wurtzite Zn0.67Mg0.33O with 4.17% Sr on the cation sublattice, cell and ions relaxed to zero stress, single Zn30Mg16Sr2O48 SQS cell by r2SCAN+rVV10 => effective coordination number of O 3.9, mean bond length of O 1.975 Å
reaction MoF6* + B* → MoF5* + BF* on Mo(110) precovered with 23.2 B per nm², cell cross-section 1.12 nm^2 by RPBE//rev-vdW-DF2 (remark: only an estimate, as no saddle converged; the top lies below the separated reactants or products) => activation barrier from the separately adsorbed reactants -0.41 eV
Ga substituting for Al at the Σ5 (210)[001] symmetric tilt grain boundary in fcc Al, one Ga atom per 0.18 nm² of boundary, pulled along its normal at 0 K with the lateral lattice held, 32-site bicrystal 4.0 Å across at its narrowest with boundaries 15 Å apart, strain counted from the clean bicrystal's length, tension positive by RPBE => normal stress (at 12% strain) 4.7 GPa
hexagonal tantalum nitride (TaN) [No. 187], random substitution of tantalum by silicon, 11.8 defects per 100 lattice sites, i.e. 24% of the Ta sublattice by r2SCAN on PBEsol geometries (remark: many defects may have changed form on relaxing) => rough share of the projected density of states at the Fermi level (on Ta) 80 %, rough share of the projected density of states at the Fermi level (on N) 15 %, rough share of the projected density of states at the Fermi level (on Si) 5 %